DFT results

PBE0-D3(BJ) predicts that the gas-phase reaction Ti(vinyl)4 → Ti(vinyl)3 + vinyl has a Ti-C internuclear distance to the outgoing ligand in the undissociated reactant of 2.070 Å, a sum of Wiberg-Mayer bond orders to the leaving ligand of 0.85, a relaxed force constant of the bond that breaks of 190 N/m, a q_Bader(leaving ligand) in the reactant of -0.51 e and a ΔE_elec for dissociation into unrelaxed fragments of 313 kJ/mol.
PBE0-D3(BJ) predicts that the gas-phase reaction Ti(CH2Ph)(NMe2)3 → Ti(NMe2)3 + CH2Ph has a Ti-C internuclear distance to the outgoing ligand in the undissociated reactant of 2.139 Å, a sum of Wiberg-Mayer bond orders to the leaving ligand of 0.67, a relaxed force constant of the bond that breaks of 157 N/m, a q_Bader(leaving ligand) in the reactant of -0.56 e and a ΔE_elec for dissociation into unrelaxed fragments of 305 kJ/mol.
PBE0-D3(BJ) gives the gas-phase reaction Ti(nBu)Cl3 → TiCl3 + nBu a Ti-C internuclear distance to the outgoing ligand in the undissociated reactant of 2.020 Å, a sum of Wiberg-Mayer bond orders to the leaving ligand of 0.94, a relaxed force constant of the bond that breaks of 207 N/m, a q_Bader(leaving ligand) in the reactant of -0.29 e and a ΔE_elec for dissociation into unrelaxed fragments of 253 kJ/mol.
PBE0-D3(BJ) predicts that the gas-phase reaction Ti(iPr)(NMe2)3 → Ti(NMe2)3 + iPr has a Ti-C internuclear distance to the outgoing ligand in the undissociated reactant of 2.124 Å, a sum of Wiberg-Mayer bond orders to the leaving ligand of 0.74, a relaxed force constant of the bond that breaks of 166 N/m, a q_Bader(leaving ligand) in the reactant of -0.51 e and a ΔE_elec for dissociation into unrelaxed fragments of 289 kJ/mol.